First-principles data

ferroelectric orthorhombic HfO2, substitutional La on the Hf site (La_Hf), charge 0, spin 1/2, about C1 symmetry, nucleus: O with 1 O at 2.08 Å and 4 Hf at 2.19 to 2.32 Å, 2.08 Å from the atom with the most spin | r2SCAN on HSE06 geometries (remark: a lower, rearranged state exists; the electron may be partly the host's own; in a test radical the isotropic part was over 25% off the all-electron value) | isotropic ¹⁷O hyperfine constant A_iso -83.7 MHz | ¹⁷O dipolar hyperfine coupling T (A∥ = a_iso + 2T) -61.3 MHz